Calculations on CH<sub>3</sub>NCH<sub>2</sub>* → CH<sub>3</sub>NCH* + H* on Cu(111) with RPBE//rev-vdW-DF2 yield an intrinsic activation energy of the surface step, from the adsorbed reactant of 1.25 eV and a transition-state energy relative to the gas-phase reactant of 1.22 eV.
With r2SCAN on r2SCAN+rVV10 geometries, we obtain for an N atom (bonded to 2 H and C, and to Si of the surface) of intact adsorbed aniline on bare CoSi2(111), ending in a Si-Co-Si trilayer (coverage 0.91 per nm²) a ground-state QTAIM charge of N of -1.39 e, a Bader atomic charge q(N) in the core-hole final state, hole charge counted of -1.38 e and a change in adsorbate Bader electron population from the ground state to the core-hole state (overestimates electron transfer) of 0.37.
With RPBE//rev-vdW-DF2, we obtain for the reaction CH3CCCCH* + O* → CH2CCCCH* + OH* on Mo(110) an energy barrier measured from the isolated adsorbed reactants of 1.70 eV.
Calculations on a C atom (bonded to 3 H and C; one of 2 alike) of intact adsorbed acetylacetone (enol) on pristine (001) facet of m-HfO<sub>2</sub> (coverage 0.95 × 10¹⁴ cm⁻²) with HSE06 ΔSCF on r2SCAN+rVV10 geometries (remark: its lab check passed, but had no case like this; the surface is metastable, as it has a lower form; at best metastable, as a reacted form is lower; a bond of the surface opens) yield a binding energy E<sub>b</sub> of the carbon 1s level with respect to the vacuum level of the surface without adsorbates (calibrated to one measured line) of 290.10 eV.
Calculations on the aqueous cleavage of the Si-C bond of Si(OH)3-CH2SiH3 (a cluster model of SiC or SiCO) by F⁻ (1 further explicit water, etchant at 1 mol/L, associative path) with ωB97M-V/C-PCM//B3LYP-D4 (remark: this method missed its lab check; with so few waters the separated reactants lie too high, so the etchant seems too reactive) yield a Gibbs free energy of the reactant complex relative to the separated reactants at 25 °C of -14.8 kJ/mol, a relative Gibbs energy of TS1 (Si-F formation, 25 °C, separated reactants taken as zero) of 14.3 kJ/mol, a ΔG(INT) vs. separated reactants (adduct, 25 °C) of 2.8 kJ/mol, a G(TS2) − ΣG(isolated reactants) for Si–C bond breaking with H transfer at 25 °C of 89.4 kJ/mol and a ΔG<sub>PC</sub> relative to isolated reactants (T = 25 °C) of -72.4 kJ/mol.
With r2SCAN, we obtain for antipolar o-Hf<sub>0.5</sub>Zr<sub>0.5</sub>O<sub>2</sub> (Pbca) with Si substituted at 6.25% of the cation sites (in-plane lattice fixed to the polar phase's (111) plane at +1% biaxial strain, most stable orientation of this phase, one Hf<sub>15</sub>Zr<sub>15</sub>Si<sub>2</sub>O<sub>64</sub> special quasirandom structure) (remark: not checked against measurements; the monoclinic phase is strongly distorted) an energy with respect to the monoclinic-phase film of 15.8 meV per formula unit.
Calculations on MoO2Cl2 adsorbed on a full inhibitor layer of acetic acid (bound by AcOH → C2H3O2* + ½ H2; 7.4 per nm²) on bare W(110) slab (supercell area of 1.48 nm²) with transition-state theory on rev-vdW-DF2//r2SCAN+rVV10 (remark: not checked against measurements; the adsorbed precursor is ionized, so this holds only at about one per cell; with estimated vibrations) yield an Arrhenius E<sub>des</sub> for intact molecular desorption at 400 °C of 0.58 eV, a log10 of the first-order rate constant for molecular desorption in s⁻¹ at 250 °C of 10.8, a log10 of the first-order rate constant for molecular desorption in s⁻¹ at 400 °C of 12.1 and a log10 of the first-order rate constant for molecular desorption in s⁻¹ at 550 °C of 12.9.
Calculations on oxygen vacancy (V_O) in low-density amorphous InGaZnO<sub>4</sub> (ρ = 5.53 g/cm³) (realization no. 3 of the 168-atom cell) with DD-PBE0 + transition-state theory with r2SCAN prefactors (remark: a learned potential made the glass; not checked against measurements; corrected for the glass's own relaxation) yield a log10 D (cm²/s) at 100 °C, E<sub>F</sub> at the CBM, with trapping in charge state 0 of -27.3, a log10 D (cm²/s) at 200 °C, E<sub>F</sub> at the CBM, with trapping in charge state 0 of -21.5, a log10 D (cm²/s) at 300 °C, E<sub>F</sub> at the CBM, with trapping in charge state 0 of -17.7 and a log10 D (cm²/s) at 400 °C, E<sub>F</sub> at the CBM, with trapping in charge state 0 of -14.9.
With HSE06 on r2SCAN geometries, we obtain for a Ga atom (bonded to 4 O; 2.95 Å from the defect) at interstitial H (charge -1; as a hydroxyl; nearest metals In at 2.7 Å, In at 2.8 Å, In at 2.9 Å, Ga at 2.9 Å and Ga at 2.9 Å) in amorphous In-Ga-Zn-O (In:Ga:Zn = 2:1:1) (remark: such values missed their lab check; a learned potential made the glass; metals trap two of the electrons, and in HSE06 such forms are almost never as stable as charge +1; includes a lasting rearrangement of the glass) a ⁷¹Ga quadrupolar coupling constant C_Q of 13.5 MHz.
With r2SCAN+rVV10, we obtain for the band of the Al-N stretch of NH2 bonded to Al and Hf (mixed with the motion of the slab's own bonds; one mode per cell) at the reacting site after the step N-H* + Hf(NMe2)4 → N-Hf(NMe2)3* + HNMe2 on AlN(10-10) with 1 ML NH<sub>2</sub> atop surface Al and 1 ML H atop surface N (one per site) (simulation cell of 0.9 nm²) (remark: not checked against measurements; noisy force constants; the product may have lower forms) an I<sub>IR</sub> per cell (E ⊥ surface) of 19 km/mol.
With ωB97X-D3(BJ), we obtain for gaseous BCl2(OMe)⁻ (doublet, anion of: dichloro(methoxy)borane) (remark: the ion is at best metastable) an energy of zero-point vibrations of 1.289 eV, a harmonic frequency of the softest vibrational mode of 85 cm⁻¹ and a max. harmonic vib. freq. of 3083 cm⁻¹.
With HSE06, we obtain for Te on S's site in free-standing monolayer 1T-SnS2 (remark: such sites, shapes and spins missed their lab check) a net spin magnetic moment (q = +2) of 0.0 Bohr magnetons, a distance from Te to the nearest S atom, charge state q = +2 of 2.46 Å, a Bader charge on Te (q = +2) of 0.08 e, a net spin magnetic moment (q = +1) of 1 Bohr magnetons, a distance from Te to the nearest Sn atom, charge state q = +1 of 2.92 Å and a Bader charge on Te (q = +1) of -0.20 e.
With unimolecular rate theory on PBE0-D3(BJ), we obtain for gaseous SiH(CH3)3 (10 Pa diluted in 100 Pa N<sub>2</sub>) (remark: the same calculation in ωB97M-V missed its lab check on main-group rates) a base-10 logarithm of the total one-step unimolecular dissociation rate in s⁻¹ at 100 °C of -29.1, a base-10 logarithm of the total one-step unimolecular dissociation rate in s⁻¹ at 200 °C of -20.0, a base-10 logarithm of the total one-step unimolecular dissociation rate in s⁻¹ at 300 °C of -14.0, a base-10 logarithm of the total one-step unimolecular dissociation rate in s⁻¹ at 400 °C of -9.5 and a T<sub>dec</sub> (total one-step unimolecular decomposition rate = 0.01 s⁻¹) of 650 °C.
With r2SCAN+rVV10//rev-vdW-DF2, we obtain for the reaction Ni(EtCp)* + H* → Ni* + EtCpH* on Si-terminated NiSi2(111) (EtCpH: 1-ethylcyclopentadiene) (remark: the same calculation in rev-vdW-DF2 missed its lab check; the path may rise further; only an estimate, as no saddle converged) an energy barrier measured from the isolated adsorbed reactants of 1.55 eV.
With HSE06 (partly with r2SCAN force constants) + T-matrix and Boltzmann transport, we obtain for Mg on B's site in cubic BAs (F-43m) (charge -1, no free-carrier scattering, 1e20 defects/cm³) (remark: the same calculation in r2SCAN missed its lab check on dopants that give free carriers) a κ<sub>ph</sub> at 300 K for a 20 nm phonon-boundary scattering length of 17.3 W m-1 K-1, a κ<sub>ph</sub> at 300 K for a 100 nm phonon-boundary scattering length of 41.6 W m-1 K-1 and a κ<sub>ph</sub> at 300 K for a 1000 nm phonon-boundary scattering length of 75.1 W m-1 K-1.
Calculations on the reaction 2 RuCl4(g) + 7/2 Si2H6(g) → Ru2Si3(s) + 4 SiCl2(g) + 21/2 H2(g) with ωB97M(2) with measured sublimation enthalpies and rev-vdW-DF2's formation energy of the solid (remark: the same calculation in ωB97M-V missed its lab check) yield a Δ<sub>r</sub>H(298 K) of -9.65 eV.
With rev-vdW-DF2, we obtain for NH<sub>3</sub>* + F* -> NH<sub>2</sub>* + HF* on Ir (211) (remark: not checked against measurements) a reaction energy E<sub>rxn</sub>, non-interacting separate adsorbates of 0.24 eV.
Calculations on a vacancy of Zr in monoclinic ZrO2 (P21/c) (net spin 1 μB at charge -1 and 0 μB at charge -2, in a metastable form at charge -1) with DD-r2SCAN (remark: one charge is never the lowest (negative U); the host also self-traps holes; from an extrapolated curve; such barriers missed their lab check, and real ones can be far lower) yield a classical barrier to hole trapping by the defect in charge state -2, from configuration-coordinate curves of 0.15 eV.
With r2SCAN ΔSCF, we obtain for a beryllium–oxygen divacancy in alpha-BeO (charge -2, atom: O with 3 Be at 1.54 to 1.55 Å, 1.8 Å from the defect) (remark: such values missed their lab check) an O 1s core-level binding energy shift from the defect-free crystal of -2.77 eV, an initial-state component of the oxygen 1s XPS chemical shift, referenced to the defect-free host of -2.82 eV and a screening contribution to the O 1s binding-energy shift with respect to the pristine crystal of 0.05 eV.
With binary-encounter-Bethe (BEB) theory on Hartree-Fock orbitals with an ωB97M-V threshold, we obtain for gaseous InH2Br (name: bromodihydridoindium) (remark: not checked against measurements) a peak electron-impact TICS of 8.92 Å² and an E(σ<sub>max</sub>) for electron-impact ionization of 65 eV.
With CCSD(T)//ωB97X-D3(BJ), we obtain for the NbOBr<sub>2</sub> + Br⁻ channel of DEA to gaseous NbOBr<sub>3</sub> (remark: not checked against measurements; some of this molecule's thresholds have a large triples correction) a minimum energy thermochemically required for the reaction at 0 K of 0.52 eV.
With ωB97M-V//ωB97X-D3(BJ), we obtain for the gas-phase dissociation MeCN⁺ → CMe⁺ + N (parent molecule: acetonitrile) (remark: not checked against measurements) an E<sub>diss</sub> at 0 K of 5.69 eV.
Calculations on Y on Ru's site at the coherent twin boundary on (10-12) in Ru (P63/mmc) with r2SCAN (remark: not checked against measurements; the reference site may not be converged) yield a segregation energy E<sub>seg</sub> at the fault-plane site with the smaller atomic volume, negative if segregation is favourable of 0.405 eV and a minimum segregation energy among sites near the fault, negative if attractive of -1.509 eV.
With ωB97M-V/C-PCM//B3LYP-D4, we obtain for the aqueous cleavage of the Si-H bond of Si(AsH2)(SiH3)(OH)-H (a cluster model of silicon with arsenic) by F⁻ (3 additional explicit H₂O, etchant at 1 mol L⁻¹, associative reaction path) (remark: this method missed its lab check; the change with temperature is unreliable) a decadic logarithm of the Eyring–Polanyi rate per bond in s⁻¹ at 80 °C with etchant at 1 mol dm⁻³ of -0.7.